First-principles data

hexagonal YZnIn (P-6m2) by DFT-HSE06 => computed band gap 0.0 eV
monoclinic Rh6Pt (C2/m), -0.8% uniaxial strain along [010] by DFT-HSE06 => computed band gap 0.0 eV
orthorhombic K2AgAuS2 (Ama2) by AM05 (remark: doubtful: the gap is so narrow that the bands may be crossed or inverted) => computed band gap 0.1 eV
Zr6AlSnC2 (Fm-3m), on the lattice of Ti6AlSnC2 by SOGGA => computed band gap 0.0 eV
Ag2CoSiTe4 (I-42m), +2.4% biaxial strain in the (001) plane, other dimensions held by DFT-PBEsol => computed band gap 0.0 eV
tetragonal RuSn2 (I4/mcm) by PBEsol+SOC => computed band gap 0.0 eV
monoclinic C4H8Cl2N8Zn (P21/c), at 1.5 GPa by HSE06+D3(BJ) => computed band gap 5.8 eV
tetragonal FePt3 (I4/mmm), +1.5% biaxial strain in the (001) plane, other dimensions held by DFT-HSE06 => computed band gap 0.0 eV